Task: estimate the rVV10 result for a neutral Te-on-P antisite defect (Te_P) in UPTe in I4/mmm, no. 139 (30-atom cell, μi = μi(pure element)) (remark: doubtful: it includes the strain energy of another functional's geometry).
Answer: formation energy E_f 0.9 eV

Q: What does r2SCAN+rVV10 give for a neutral Co vacancy (site 1 of 4) in TaNbW2Co8 in P3m1 (36-atom cell, from the pure elements) (remark: doubtful: it includes the strain energy of another functional's geometry)?
A: The formation energy E_f is -1.4 eV.

Task: estimate the rev-vdW-DF2 result for a neutral Se vacancy (V_Se) (next to 3 Bi) in Bi2Ba2Se5 in P-3m1, no. 164 (36-atom cell, μi = μi(pure element)) (remark: doubtful: it includes the strain energy of another functional's geometry).
Answer: formation energy E_f 2.0 eV

Q: What does PBEsol give for a neutral O vacancy (V_O) (site 1 of 3) in NbTaK2O6 in Imm2, no. 44 (30-atom cell, μi = μi(pure element))?
A: The formation energy E_f is 5.4 eV.